r²SCAN predicts that the (20-21) surface of vanadium nitride (VN) (space group P63/mmc, No. 194) has an electron work function of 3.9 eV. Experiment gives VN (Fm-3m) a work function of 3.56 eV.
r2SCAN+rVV10 predicts that a B1 cadmium telluride(100) slab has an electron work function of 5.0 eV. In the lab, CdTe (F-43m) shows a work function of 5.7 eV.
r2SCAN+rVV10 predicts that a MnNiSi2Ti2(120) slab (space group Pmn21, No. 31) has an electron work function of 4.7 eV.
r²SCAN predicts that a L10 manganese aluminum(201) slab has an electron work function of 4.3 eV.
r2SCAN+rVV10 predicts that a Bi3Fe(001) slab (space group Pnma, No. 62) has an electron work function of 4.0 eV.
r²SCAN gives a GeSn(310) slab (space group C2/m, No. 12) an electron work function of 4.3 eV.
r²SCAN predicts that the (311) surface of Ti2VMn (space group Fm-3m) has an electron work function of 3.5 eV.
r²SCAN gives a C3Mo2Ta2(01-18) slab (space group R-3m, No. 166) an electron work function of 3.8 eV.
r²SCAN gives an O8Sr2Tc3(20-1) slab (space group Cmmm, No. 65) an electron work function of 3.6 eV.
r²SCAN predicts that a C2Co2LuY(111) slab (space group P42/mcm, No. 132) has an electron work function of 3.1 eV.
r²SCAN predicts that the (211) surface of FeSi (space group Pm-3m) (no spin) has an electron work function of 4.8 eV.
r2SCAN+rVV10 predicts that an AgSbTe(011) slab (space group P2/c, No. 13) has an electron work function of 4.7 eV.